| formula | symmetry | system | functional | result |
|---|---|---|---|---|
| MnAlSi2 | Cmcm, #63 | - | r2SCAN | E_form -0.2 eV atom⁻¹ |
| CsCuHfS3 | Cmcm, #63 | (110)-oriented surface | r2SCAN | specific surface energy 0.5 J m⁻² |